Formula	Space group	Case	Functional	Remark	Sharvin conductance per unit area for current along the wire axis at 300 K [×10¹⁵ S/m²]
Ta	Im-3m	freestanding [111]-oriented nanowire, 1.97 nm in diameter,, 48-atom cell, competing spin state with max. moment magnitude 0.2 μ_B and Σm_i = 0.01 μ_B	DFT (r2SCAN)	not checked against measurements; its moments are unsure; another spin state competes; the k-mesh may miscount a channel	0.600